Calculated properties

HfMoP2 (Imm2), uniaxial strain ε = -3.6% along [100]
functional: PBE
longest center-to-vertex distance in the Hf coordination polyhedron: 2.623 Å
average transverse strain: 1.192 %

Hf3NbO8 (Amm2)
functional: MACE-MPA-0 (machine-learned potential)
lowest ω_opt(Γ) (< 0 if imaginary): 71.88 cm-1

InAl2Sb3 (P3m1)
functional: WC
computed min. direct gap: 0.694 eV

ordered Ge0.2Si0.8 (R3m), uniaxial strain ε = +2% along [0001]
functional: GFN1-xTB (tight binding)
hole effective mass (harmonic mean over directions): 0.277 m_e
energy difference ΔE with respect to the unstrained lattice: 3.673 meV per atom
σ_uniaxial (tensile > 0): 2.612 GPa

rock-salt lead sulfide
functional: PBEsol
computed min. direct gap: 0.198 eV
experiment: smallest direct gap 0.41 eV (rocksalt, 300 K)

ordered In0.75Ga0.25Sb0.75As0.25 (Amm2)
functional: vdW-DF-cx
remark: doubtful: it includes the strain energy of another functional's geometry
formation energy per atom: -0.04 eV atom⁻¹

Hf2Zr3S10 (I4/mmm)
functional: MACE-MPA-0 (machine-learned potential)
formation energy per atom: -1.28 eV atom⁻¹

VMoBr6 (P-31m)
functional: RPBE
net spin moment: 0.51 μB/atom

CdHgTe2 (P3m1), at 1.5 GPa
functional: PET-OMat-S (machine-learned potential)
atomic volume: 35.2 A^3/atom

Nb2AgCu (P4mm)
functional: revTPSS
density of states within about 0.2 eV of the Fermi energy: 0.853 states/eV per atom
average Fermi velocity: 3.568 10⁵ m/s

Ag2BiPO6 (R3), -2.4% uniaxial strain along [0001]
functional: LDA
unit-cell edge length a: 5.303 Å
unit-cell parameter c: 14.74 Å
density: 7.657 g cm⁻³
nearest-neighbor distance averaged over all atoms: 1.863 Å
distance from silver to the closest atom in its first coordination shell: 2.181 Å
longest center-to-vertex distance in the Ag coordination polyhedron: 2.391 Å

Fe3Co2Pd (P-3m1)
functional: WC
net spin moment: 2.03 μB/atom

InGaN2 (P-4m2), +5.4% shear strain between [110] and [001]
functional: PBEsol
energy difference ΔE with respect to the unstrained lattice: 12.73 meV per atom
σ_shear: 5.672 GPa

WMo3Te8 (Pmm2), -1.6% biaxial strain in the (010) plane
functional: rev-vdW-DF2
atomic volume: 24.8 A^3/atom

ordered MoS0.5Se1.5 (P-6m2)
functional: PBE+D3(BJ)
atomic volume: 19.1 A^3/atom

delta-tungsten mononitride
functional: SCAN
density of states within about 0.2 eV of the Fermi energy: 0.510 states/eV per atom
average Fermi velocity: 7.131 10⁵ m/s

LaWAs3 (R-3c)
functional: PBEsol
remark: doubtful
density of states within about 0.2 eV of the Fermi energy: 0.449 states/eV per atom

LuNi2F8 (I-42m)
functional: r2SCAN
maximum local spin moment: 2.010 μ_B

Ba2S3 (I41md), uniaxial strain ε = +1.5% along [001]
functional: GLLB-SC
computed min. direct gap: 3.124 eV

CoNiF4 (P21/c), uniaxial strain ε = -1.5% along [010]
functional: PBEsol
longest center-to-vertex distance in the Ni coordination polyhedron: 1.999 Å
average transverse strain: 0.619 %

Cd5PbSe6 (P-3m1)
functional: PBEsol
density: 7.452 g cm⁻³
nearest-neighbor distance averaged over all atoms: 2.825 Å
unit-cell edge length a: 4.024 Å
unit-cell parameter c: 19.75 Å
avg. NN distance at the Pb site (6 neighbors): 2.998 Å

Cd3SeTe2 (I-4m2), P = 4.5 GPa
functional: HSE06
computed VBM–CBM gap: 1.46 eV

ordered Si0.5Ge0.5 (P-3m1), +2.4% equibiaxial strain in (0001)
functional: PET-OMat-S (machine-learned potential)
lowest ω_opt(Γ) (< 0 if imaginary): 56.44 cm-1

zinc indium sulfide, nanosheet, uniaxially strained by -3% along a shortest lattice vector
functional: PBE
remark: doubtful
work function: 6.72 eV